Calculated properties

Task: estimate the OFR2 result for AuGa2InLa (C2).
Answer: calculated band gap Eg 0.0 eV

Q: What does DFT (PBEsol) give for yttrium monoaluminate perovskite?
A: The highest Γ-point phonon frequency of the simulation cell is 715.6 1/cm.

Task: estimate the MACE-MPA-0 (machine-learned potential) result for SrFePtP2 (I-4m2).
Answer: bulk modulus 69 GPa

Q: What does GLLB-SC give for MoS5Se3W3 (P3m1) (-0.8% uniaxial strain along [11-20])?
A: The calculated minimum direct band gap is 1.446 eV.